DFT results

Compound	Space group	Theory	net magnetic moment μ [μ_B/atom]
Ge2P2S6	R-3, No. 148	r²SCAN+rVV10	0.00
beta′-RuNb	-	DFT (r2SCAN)	0.00